1. C-type scandia, Co_i diffusion, path: the lowest for long-range travel, charge +1: HSE06 (remark: the supercell may bias an open shell's anisotropy; not checked against measurements) slope of the migration barrier with tensile biaxial strain in the (001) plane (minimum over orientations) -94 meV/%, slope of the migration barrier with tensile biaxial strain in the (001) plane (maximum over orientations) -16 meV/%, slope of the migration barrier with tensile strain under uniaxial stress along [110] (minimum over orientations) -71 meV/%, slope of the migration barrier with tensile strain under uniaxial stress along [110] (maximum over orientations) 59 meV/%